First-principles data

hexagonal Sc4SnC2Sb [P-6m2] | GGA-PBEsol (remark: doubtful: the average over energy may be far from the value at the Fermi level itself, and can even change the other way) | DOS near E_F (about ±0.2 eV): 0.365 states/eV per atom
orthorhombic RuW2C2N [Amm2] | HSE06 | DOS near E_F (about ±0.2 eV): 0.216 states/eV per atom
MoV2C2 [R-3m], on the lattice of TiV2C2 | TPSS | DOS near E_F (about ±0.2 eV): 0.743 states/eV per atom
InAl3N2As2 [P3m1] | vdW-DF2 | DOS near E_F (about ±0.2 eV): 0.086 states/eV per atom